Computed values

Within HISS, SrCa₂LaRh [P4/mmm, no. 123] (on the lattice of SrCa2LaNi) is found to have a N(E) within ~0.2 eV of EF of 0.752 states/eV per atom.
HfCdNAs [R-3m] was studied in TM, where its N(E) within ~0.2 eV of EF equals 0.391 states/eV per atom.
Zr₃WSi₂ [Fmm2, no. 42] was studied in DFT (PBEsol), where its N(E) within ~0.2 eV of EF equals 0.590 states/eV per atom, its modulus of rigidity (Hill average) equals 106.4 GPa, its aggregate Young's modulus Y (VRH) equals 262.5 GPa, its unscreened plasma energy averaged over polarisation directions equals 3.695 eV, its ⟨ρλ⟩ (orientational average) equals 14.58 10⁻¹⁶ Ω m² and its isotropic Poisson ratio (VRH) equals 0.234.
Within DFT-LDA, NbS₂ (niobium disulphide) [R-3m, no. 166] (-0.5% biaxial strain in the (0001) plane) is found to have a N(E) within ~0.2 eV of EF of 0.612 states/eV per atom and a ⟨vF⟩ of 4.313 10⁵ m/s.
TiWPtCu [Pmmm, no. 47] was studied in SCAN+rVV10, where its N(E) within ~0.2 eV of EF equals 0.664 states/eV per atom and its ⟨vF⟩ equals 4.530 10⁵ m/s.
MgMoNi2C [P4/mmm] was studied in DFT-LDA, where its N(E) within ~0.2 eV of EF equals 1.046 states/eV per atom, its spin polarization P close to the Fermi level equals -24.94 % and its largest local magnetic moment (spin contribution) equals 0.522 μB.
Pt₂CuAl [P4/mmm, no. 123] was studied in HSE12, where its N(E) within ~0.2 eV of EF equals 0.147 states/eV per atom.
Within HISS, Mn₄Pd₃Ni [P4/mmm, no. 123] is found to have a N(E) within ~0.2 eV of EF of 0.233 states/eV per atom, a spin polarization P close to the Fermi level of -5.92 % and a largest local magnetic moment (spin contribution) of 4.542 μB.
Within optB86b-vdW, YNiCdSi₂ [I-4m2, no. 119] (on the lattice of YNiZnSi2) is found to have a N(E) within ~0.2 eV of EF of 0.226 states/eV per atom.
Within r2SCAN+SOC, La₂AgCu [Fm-3m, no. 225] is found to have a N(E) within ~0.2 eV of EF of 0.817 states/eV per atom and a ⟨vF⟩ of 4.301 10⁵ m/s.
YPtAu₂ [P4/mmm, no. 123] was studied in TM, where its N(E) within ~0.2 eV of EF equals 0.660 states/eV per atom and its ⟨vF⟩ equals 4.706 10⁵ m/s.
RuPtO₄ [Cmmm, no. 65] (at 6 GPa) was studied in optPBE-vdW, where its N(E) within ~0.2 eV of EF equals 0.667 states/eV per atom.
Within MS0, La₂NiZn [Amm2, no. 38] is found to have a N(E) within ~0.2 eV of EF of 0.898 states/eV per atom and a ⟨vF⟩ of 2.497 10⁵ m/s.
MnFe₇ [Fm-3m, no. 225] (on the lattice of MnNi7) was studied in vdW-DF-cx+SOC (remark: doubtful), where its N(E) within ~0.2 eV of EF equals 1.191 states/eV per atom, its largest local magnetic moment (spin contribution) equals 2.518 μB and its maximum absolute local orbital moment equals 0.059 μB.
Pd3Cu5 [Cmmm] was studied in HSEsol (remark: doubtful), where its N(E) within ~0.2 eV of EF equals 0.247 states/eV per atom.
Within DFT (PBEsol), Pb5Ge2Si3 [Imm2] is found to have a N(E) within ~0.2 eV of EF of 0.376 states/eV per atom.